First-principles data

r²SCAN gives trigonal TlBiSe2O6 (P-3m1) a density of 4.92 g/cm3, a formation energy ΔE_cp relative to the most competing phases of 68 meV per atom and an atomization energy per atom of 3.58 eV/atom. r²SCAN predicts that WNiBe (Pnma) has a density of 12.71 g/cm3, an atomization energy per atom of 5.66 eV/atom and a DOS at E_F of 0.46 per eV per atom. r²SCAN gives hexagonal Rh6BaSb4 (P-6m2) a density of 9.95 g/cm3, an atomization energy per atom of 4.64 eV/atom and a DOS at E_F of 0.55 per eV per atom. GGA-PBE gives orthorhombic Os2WB (Pnma) a density of 18.90 g/cm3, a formation energy ΔE_cp relative to the most competing phases of 88 meV per atom, an atomization energy per atom of 7.96 eV/atom and a DOS at E_F of 0.59 per eV per atom. GGA-PBE predicts that hexagonal AlMgB4 (P6/mmm) has a density of 2.91 g/cm3, a formation energy ΔE_cp relative to the most competing phases of -31 meV per atom, an atomization energy per atom of 5.13 eV/atom and a DOS at E_F of 0.12 per eV per atom. r²SCAN gives EuPdIn2 (Cmcm) a density of 8.60 g/cm3, a formation energy ΔE_cp relative to the most competing phases of -39 meV per atom, an atomization energy per atom of 3.49 eV/atom and a DOS at E_F of 0.58 per eV per atom. r²SCAN predicts that BaAlO(BO3) (P3) has a density of 4.01 g/cm3, a formation energy ΔE_cp relative to the most competing phases of 66 meV per atom and an atomization energy per atom of 6.36 eV/atom. r2SCAN+rVV10 gives trigonal ErAgTe2 (P3m1) a density of 7.12 g/cm3 and a formation energy ΔE_cp relative to the most competing phases of 35 meV per atom. Experimentally, it has a density of 7.8 g/cm³ (trigonal, CuScS2 type, single crystal, X-ray). r²SCAN predicts that CaFe2S4 (C2/c) has a density of 2.75 g/cm3 and an atomization energy per atom of 4.37 eV/atom. r2SCAN+rVV10 predicts that Fe3Te (Immm) has a density of 7.19 g/cm3, a formation energy ΔE_cp relative to the most competing phases of 60 meV per atom, an atomization energy per atom of 4.31 eV/atom and a DOS at E_F of 0.48 per eV per atom. GGA-PBE gives tetragonal CoFeHf2Sb2 (I-42d) a density of 10.46 g/cm3, a formation energy ΔE_cp relative to the most competing phases of -115 meV per atom, an atomization energy per atom of 5.21 eV/atom and a DOS at E_F of 0.55 per eV per atom. r²SCAN gives monoclinic AlEuF5 (C2/c) a density of 4.44 g/cm3, a formation energy ΔE_cp relative to the most competing phases of 42 meV per atom and an atomization energy per atom of 5.39 eV/atom. r2SCAN+rVV10 predicts that orthorhombic Rb2Te3 (Pnma) has a density of 4.60 g/cm3, a formation energy ΔE_cp relative to the most competing phases of -22 meV per atom and an atomization energy per atom of 2.71 eV/atom. r²SCAN gives tetragonal Sr2CuTeO6 (strontium copper tellurate) (I4/m) a density of 6.12 g/cm3, a formation energy ΔE_cp relative to the most competing phases of -3 meV per atom and an atomization energy per atom of 4.71 eV/atom. r2SCAN+rVV10 gives monoclinic Os3As4Te2 (P21/c) a density of 11.00 g/cm3 and an atomization energy per atom of 5.06 eV/atom. r2SCAN+U gives tetragonal PdNi4O5 (I4/m) a density of 7.24 g/cm3 and a formation energy ΔE_cp relative to the most competing phases of 126 meV per atom.